DFT results

Within DFT-PBEsol, a film with its surfaces parallel to the (110) planes of cadmium(II) selenide (CdSe) (ca. 8 Å thick, outermost selenium exchanged for tellurium) is found to have a nearest-neighbor distance averaged over all atoms of 2.775 angstrom, a vertical distance between the top and bottom atoms of 6.761 angstrom and a nearest-neighbor distance between a substituted site and the rest of the film of 2.889 angstrom.

The (11-20) facet of rhombohedral elemental antimony (space group R-3m) (d_slab = 15.1 Å) was studied in PET-MAD-S 1.6 (machine-learned potential), where its specific surface energy equals 0.60 J/m².